r²SCAN+rVV10 predicts that the etch step *ReCl3 + *Cl → ReCl4(g) (the Re is an adatom, and takes Cl from the terrace) on Re(0001) with 5.7 Cl per nm² on its terrace (1.05 nm² cell) has a ZPE(TS) − ZPE(IS) of -0.01 eV. r²SCAN+rVV10 predicts that the reaction O-H* + O-AlEt2* → (O)2AlEt* + C2H6 (later ligand exchange; following O-H* + AlEt3 → O-AlEt2* + C2H6; the grafted Al is bonded to one O and one OH of the surface) on a-SiO2 with 4.1 OH/nm² (1.45 nm² cell) (remark: one patch of a glass that a learned potential made) has an E_ZPE(TS) − E_ZPE(initial state) of -0.06 eV and a ΔZPE of reaction (to separated products) of -0.02 eV. r²SCAN+rVV10 predicts that the reaction SiH4(g) → SiH3* + H* (dissociative adsorption) at two neighbouring top atoms (bare C and bare C) on 4H-SiC(000-1) with all other sites capped by H (0.98 nm² cell) (remark: its electronic state is in doubt) has a zero-point vibrational contribution to the activation energy out of the adsorbed precursor state of -0.05 eV and a zero-point vibrational contribution to the energy of the activated complex, relative to the separated reactants of -0.02 eV. r²SCAN+rVV10 predicts that the ligand transfer F* + SiHCl(CH3)2 → Cl* + SiHF(CH3)2, which hands Cl to a top Al atom (originally bonded to 3 O and 3 F) on fluorinated α-Al2O3(0001), with 15.3 F per nm² (1.37 nm² cell) has a ZPE correction to Ea (from the adsorbed state) of -0.02 eV, a zero-point contribution to the energy of the transition state above the separated reactants of -0.02 eV and a ΔZPE_ads (before reaction) of 0 eV.